DFT results

With MACE-MPA-0 (machine-learned potential), we obtain for the (11-20) surface of KScO2 [P63/mmc] (8.0 Å film) a surface energy of 0.87 J/m². With HSEsol, we obtain for Y3Ni6Al2 [Im-3m] a density of states within about 0.4 eV of the Fermi level of 0.415 states/eV per atom. Calculations on the SrZnO2(010) surface [Pnma] (5.0 Å slab) with HSE12 yield an ionization potential of 5.09 eV. With PBEsol+SOC, we obtain for a neutral H interstitial in KAt [Fm-3m] (32-atom cell) (remark: doubtful: differences from other cells or methods may come from unequal k-meshes, smearings or other settings) a largest spin moment on one atom of 0.260 μB. Calculations on the Ru2PtNiAl4(11-20) surface [R-3m] (10.5 Å slab) with rev-vdW-DF2 yield a calculated band gap of 0.00 eV. Calculations on the point defect Fe_{Sn} in fluorite-type PtSn2 (1/16 substitution) with SevenNet-0 (machine-learned potential) yield a substitution energy of 1.36 eV. Calculations on the CaPb(110) surface [P4/mmm] (12.6 Å slab) with LDA (remark: doubtful: it includes the strain energy of another functional's geometry) yield a surface energy of 0.66 J/m². Calculations on the point defect Pt_{Ag} in Ag (Pt doping level: 6.25%) with r²SCAN yield a density of states within about 0.4 eV of the Fermi level of 0.266 states/eV per atom. With optB88-vdW, we obtain for the point defect As_{Te} (site 1 of 7) in HgZn6Te7 [P1] (1/14 substitution) (remark: doubtful: it includes the strain energy of another functional's geometry) a substitution energy of 0.85 eV. Calculations on Pt4NiCu4 [I4/mmm] with PET-OMat-S (machine-learned potential) yield a volume of 13.6 Å³ per atom. With r²SCAN, we obtain for the PtNi2Cu3(010) surface [Cm] (7.8 Å slab) (remark: doubtful) a surface energy of 1.98 J/m². Calculations on the InGa2P2Sb(010) surface [Cm] (6.2 Å slab) with r2SCAN+D4+SOC yield a calculated smallest direct gap of 0.929 eV. With PET-MAD-S 1.6 (machine-learned potential), we obtain for Ge3N4 [I-43d] a volume of 11.2 Å³ per atom. With HSE06, we obtain for YMnCo4 [F-43m] a density of states within about 0.4 eV of the Fermi level of 0.375 states/eV per atom, a spin polarisation near the Fermi level of -12.94 % and a largest spin moment on one atom of 4.226 μB. Calculations on the neutral point defect V_{Co} (13-fold site) in Co3Cu3Al8 [P-1] (28 atoms per supercell) with r²SCAN (remark: doubtful: the average over energy may be far from the value at the Fermi level itself, and can even change the other way) yield a density of states within about 0.4 eV of the Fermi level of 0.350 states/eV per atom. With r²SCAN, we obtain for the point defect Ca_{Pd} in PdAl2 [Fm-3m] (Ca doping level: 7.69%) a mean distance from the doped site to its 8 nearest neighbours of 3.239 Å and a change in volume per atom of 0.789 %. Calculations on ordered Mg3In0.5Al0.5 [P4/mmm] with GGA-PBEsol yield a formation energy of -0.05 eV per atom. With PET-OMat-S (machine-learned potential), we obtain for W3Te4 [R-3] a lowest optical phonon at the zone centre (negative if imaginary) of 60.64 cm⁻¹. With HSEsol, we obtain for the FePt4Ni3(100) surface [I4/mmm] (9.5 Å slab) a density of states within about 0.2 eV of the Fermi level of 0.291 states/eV per atom, a spin polarisation near the Fermi level of -35.34 % and a largest spin moment on one atom of 3.741 μB. Calculations on the Ni3Cu(010) surface [C2/m] (4.9 Å slab) with r²SCAN yield a density of states within about 0.2 eV of the Fermi level of 0.789 states/eV per atom, a spin polarisation near the Fermi level of -54.08 % and a largest spin moment on one atom of 0.892 μB. Calculations on the neutral point defect Hf_{Ti} in ordered Hf0.5Ti0.5N [R3m] (28-site supercell, all Δμ = 0 relative to the elemental phases) with r2SCAN+SOC (remark: doubtful: it includes the strain energy of another functional's geometry) yield a formation energy of 0.02 eV. Calculations on the PdNiAu6(100) surface [I4/mmm] (6.0 Å slab) with EAM (force field) yield a surface energy of 1.14 J/m². With r²SCAN, we obtain for the point defect Ta_{Y} (next to 10 Ga and 3 Ni) in Y2RuNiGa4 [Amm2] (1/8 substitution) a lattice constant a of 6.722 Å, a lattice constant b of 4.112 Å, a lattice constant c of 10.01 Å, a mean distance from the doped site to its 13 nearest neighbours of 2.972 Å and a change in volume per atom of -2.674 %. Calculations on AgTaN2 [I-42d] with GGA-PBEsol yield a static dielectric constant of 14.0.